compound	symmetry	case	theory	remark	result	experiment
rhombohedral AuSn2	R-3m	-	r2SCAN+rVV10	-	product of resistivity and electron mean free path in the ab plane 10.09 10⁻¹⁶ Ω m²; ρλ figure of merit for c-axis transport 14.31 10⁻¹⁶ Ω m²	-
orthorhombic ordered Rb0.5K0.5Sr0.75Ca0.25Sb	Fmm2	-	SG4	doubtful	mean electronic dielectric constant ε∞ 6.376; zero-frequency electronic refractive index (directional average) 2.525	-
tetragonal WRu3Si2	P4/mmm	-	WC	-	D(E) averaged from about 0.4 eV below to about 0.4 eV above EF 0.425 states/eV per atom	-
tetragonal La3AgN3	P4/mmm	-	DFT (PBEsol)	-	C33 259.9 GPa; C44 51.43 GPa; Poisson's ratio (Voigt–Reuss–Hill average) 0.277; aggregate compressional wave velocity VP 5.236 km s⁻¹; polycrystalline shear wave velocity 2.906 km s⁻¹; Debye temperature (elastic) 367.5 K	-
monoclinic AlNbO4	P2_1/c	on the lattice of ScNbO4	RS-DDH	-	calculated band gap 3.45 eV	-
hexagonal KScO2	P6_3/mmc	-	AM05	-	calculated band gap 3.73 eV	-
tetragonal Ag5Cu3	P4/mmm	-1.5% uniaxial strain along [110]	DFT (r2SCAN)	-	average volume per atom 15.1 A^3/atom	-
rhombohedral MnNi2Zn4	R-3m	-	PBEsol+DMFT	-	highest long-lived on-site d-electron moment in the paramagnetic (PM) phase 3.336 Bohr magnetons; instantaneous d-shell moment (maximum over sites) 3.497 Bohr magnetons	-
rhombohedral ordered Mg0.5Hg0.5S	R3m	-	GLLB-SC	-	electron effective mass m* 0.16 m0	-
hexagonal TeAsI	P6_3mc	-	HSE06+D3	-	ρ 5.768 g/cm³; ⟨dNN⟩ 2.857 angstrom; unit-cell edge length a 4.014 angstrom; lattice constant c 13.59 angstrom; mean bond length between the I site and its 3 nearest neighbours 3.017 angstrom	-
Al2SiO5	Cmcm	-	DFT (PBEsol)	without LO-TO splitting	highest phonon wavenumber at q = 0 (without LO–TO splitting) 980 cm^-1	-
cubic MoO2	Fm-3m	-	hybrid DFT (HSE06)	-	calculated band gap 2.52 eV	-
monoclinic ordered In0.5Ga0.5As	Cm	-	M05	-	calculated band gap 1.34 eV	In0.5Ga0.5As (alloy, F-43m): band gap 0.72 eV (polycrystal, 300 K, direct, n = 5e16 to 2.5e18 cm-3, photoconductivity)
tetragonal YAu2Ge2	I4/mmm	at 3 GPa	HSEsol	without LO-TO splitting	highest phonon wavenumber at q = 0 (without LO–TO splitting) 314 cm^-1	-
hexagonal Ti4GaSnN2	P-6m2	on the lattice of Zr4GaSnN2	DFT (r2SCAN)	-	D(E) averaged from about 0.2 eV below to about 0.2 eV above EF 0.692 states/eV per atom	-
orthorhombic Sc2Co5IrB4	Cmmm	-	hybrid DFT (HSE06)	doubtful: the cell and its end members may not have kept one structure	energy of mixing ΔE_mix (reference states: ScIr3B2 and ScCo3B2, both in space group P6/mmm) -1.719 meV atom⁻¹	-
CaLa2PtO	P4/mmm	-	WC	-	D(E) averaged from about 0.2 eV below to about 0.2 eV above EF 0.756 states/eV per atom	-
Hf2In	P63/mmc	-	hybrid DFT (HSE06)	-	calculated band gap 0.00 eV	-
orthorhombic ordered Zn0.5Cd0.25Hg0.25S0.75Se0.25	Amm2	+0.75% biaxial strain in the (100) plane	hybrid DFT (HSE06)	-	minimum optical phonon frequency ω_min at the Γ point (imaginary modes negative) 32.60 cm^-1	-
FeSi-type RuSi	P213	+0.75% biaxial strain in the (001) plane	DFT (r2SCAN)	-	average volume per atom 13.1 A^3/atom	-
cubic Ni2P	Fm-3m	-	PBEsol+DMFT	-	highest long-lived on-site d-electron moment in the paramagnetic (PM) phase 0.074 Bohr magnetons; instantaneous d-shell moment (maximum over sites) 1.006 Bohr magnetons; quasiparticle mass renormalization 1.303	-
Ge6SiC	P3m1	+1.5% biaxial strain in the (0001) plane, other dimensions held	DFT (r2SCAN)	-	D(E) averaged from about 0.2 eV below to about 0.2 eV above EF 0.059 states/eV per atom; strain energy Es 5.601 meV atom⁻¹; mean biaxial stress (tension positive) 2.935 GPa	-
monoclinic SrGa2O4	P2_1	-	DFT (r2SCAN)	-	E_f -2.45 eV atom⁻¹	-
orthorhombic RuNO2F6	Cmmm	-	HSE06+D3(BJ)	-	E_f -1.32 eV atom⁻¹	-
orthorhombic NaInS	Cmcm	-	DFT (PBEsol)	-	average volume per atom 24.6 A^3/atom	-
AgBiO3	C2/m	-	PBEsol+D3(BJ)	doubtful: it includes the strain energy of another functional's geometry	E_f -0.64 eV atom⁻¹	-
hexagonal ZrNi2Hg3	P6/mmm	-	DFT (r2SCAN)	-	ρ 12.22 g/cm³; ⟨dNN⟩ 2.721 angstrom; unit-cell edge length a 5.511 angstrom; lattice constant c 4.185 angstrom; mean bond length between the Hg site and its 8 nearest neighbours 2.692 angstrom	-
Tl3NbO4	Imm2	at 2 GPa	DFT (PBEsol)	-	static dielectric constant 17.7	-
Ti3VC4	Pm-3m	-	DFT (r2SCAN)	-	polycrystalline shear wave velocity 6.233 km s⁻¹; Debye temperature (elastic) 957.2 K	-
monoclinic ordered Cd0.25Zn0.75S0.5Te0.5	Pm	-	PET-MAD-S 1.6 (machine-learned potential)	-	minimum optical phonon frequency ω_min at the Γ point (imaginary modes negative) 47.15 cm^-1	-
PbGe3Si6	Imm2	-	DFT (LDA)	-	minimum optical phonon frequency ω_min at the Γ point (imaginary modes negative) 44.50 cm^-1	-
monoclinic ordered SrPdSb0.5As0.5	C2/m	-	DFT (PBEsol)	doubtful	D(E) averaged from about 0.4 eV below to about 0.4 eV above EF 0.628 states/eV per atom	-